DFT results

Task: estimate the PBE result for ordered Ta₀.₅Nb₀.₅Bi (#8).
Answer: E_form 0.44 eV/atom

Q: What does EAM (force field) give for intermetallic Ti₂CoAl (#123) (remark: doubtful: it relaxed to a cell whose proportions differ from the given one's by over 8%)?
A: The atomic volume is 15.7 Å3/atom.

Task: estimate the r2SCAN result for MgSnGe₂O₄ (#107) (external pressure of 1.5 GPa).
Answer: calculated minimum direct band gap 1.679 eV

Task: estimate the LDA result for wurtzite GaAs (biaxial ε_∥ = -1.2%, (0001) plane).
Answer: calculated band gap 0.49 eV
In the lab, unstrained GaAs (zincblende, F-43m) shows a band gap of 1.42 eV (298 K).

Q: What does GFN1-xTB (tight binding) give for SnSi₅C₆ (#157)?
A: The calculated minimum direct band gap is 2.833 eV.

Task: estimate the PBE result for ordered Sn₀.₅Ge₀.₂₅Si₀.₂₅ (#12) (biaxial ε_∥ = +3%, (100) plane).
Answer: d_max from Sn to its first coordination shell 2.921 Å and relative change in the (100) interplanar spacing -1.236 %

Q: What does PBEsol give for BaIn4Sn3 (P4/mmm)?
A: The calculated band gap is 0.00 eV.

Task: estimate the HSE06@PBE result for tungsten molybdenum oxide (W₂MoO₉) (#65) (-2.4% axial strain in the [010] direction).
Answer: calculated minimum direct band gap 2.610 eV

Q: What does LDA give for cesium mercury fluoride (Cs₂HgF₄) (#139) (biaxial ε_∥ = +3%, (001) plane)?
A: The E_strained − E_unstrained is 6.241 meV atom⁻¹ and the direction-averaged in-plane stress σ_ip (positive for tension) is 1.524 GPa.

Q: What does PBE give for an atomically thin sheet of scandium telluride (Sc₂Te₃) (uniaxially strained by +1% along a shortest lattice vector)?
A: The mean NN distance is 2.888 Å, the separation of the outermost nuclei along the surface normal is 6.880 Å, the d_min(Te–first shell) is 2.845 Å, the d_max from Te to its first coordination shell is 3.077 Å and the lateral strain ε_lat (in-plane) is -0.227 %.

Q: What does CHGNet 0.3.0 (machine-learned potential) give for C (#227)?
A: The Vickers hardness H_V from an empirical formula is 37.08 GPa, the longitudinal wave velocity of the polycrystalline aggregate is 13.59 km/s, the polycrystalline shear wave velocity is 8.378 km/s and the Debye temperature from elastic wave velocities is 1540 K.
Experiment gives it a Vickers hardness of 10000 kgf/mm² (diamond, natural), a longitudinal speed of sound of 18 km/s (diamond, 293 K), a transverse speed of sound of 12.3 km/s (diamond, derived from measured elastic constants) and a Debye temperature of 1860 K (diamond).

Q: What does PET-OMat-S (machine-learned potential) give for ordered Sn₀.₂Ge₀.₈Te (#160)?
A: The atomic volume is 29.3 Å3/atom.